Calculated properties

- SnGe4 (tin germanide) [R3m], ε_biax = +2.4% in the (010) plane: GFN1-xTB (tight binding) energy difference ΔE with respect to the unstrained lattice 10.14 meV/atom, avg. in-plane stress (+ = tension) 2.465 GPa